Simulation summary

Crystal; System; Method; Remark; Result
single S dopant replacing a host atom 4.4 Å under the Ir(111) surface; -; rev-vdW-DF2; this method missed its lab check on pure metals; substitution energy (S taken from gaseous H2S minus H2, Ir returned to solid Ir) 2.31 eV
acid attack by aqueous H3O⁺ that hydrolyzes the Si-N bond of the Si oxynitride model cluster Si(NHSiH3)(OSiH3)(OH)-NHSiH3; 3 additional explicit water molecules, 1 M etchant, associative mechanism; PBE0-D3(BJ)/SMD//B3LYP-D4; "this method missed its lab check; ωB97M-V's Si-N barriers are far below those from measured etch rates"; "Gibbs energy barrier at 25 °C (largest rise from the reactants or any minimum reached first) 53.4 kJ/mol; log10 of the Eyring rate per bond in s⁻¹ (25 °C, 1 mol/L of etchant) 3.4"
amorphous SiO2 with 4.1 OH per nm²; "MoCl5 adsorbed on a full inhibitor layer of HCOOH (bound by HCOOH + OH* → CHO2* + H2O; 4.1 per nm²), 1.45 nm² cell"; transition-state theory on HSE06-D3(BJ)//r2SCAN+rVV10; "not checked against measurements; one patch of a glass that a learned potential made; the slab has a lower form; with estimated vibrations"; "Arrhenius activation energy of molecular desorption (400 °C) 0.90 eV; log10 of the rate constant of molecular desorption in s⁻¹ (250 °C) 8.9; log10 of the rate constant of molecular desorption in s⁻¹ (400 °C) 10.8; log10 of the rate constant of molecular desorption in s⁻¹ (550 °C) 12.0"
4H-SiC; C–C complex (C_i–C_i), 4H polytype, charge +1, spin 1/2, about Cs symmetry, nucleus: Si with 5 C at 1.78 to 2.06 Å and 2 Si at 2.64 Å, 1.78 Å from the atom with the most spin; DFT-HSE06; the isotropic part lacks core polarization; "isotropic ²⁹Si hyperfine coupling a -55.9 MHz; axial ²⁹Si hyperfine coupling b (A∥ = a + 2b) -14.9 MHz"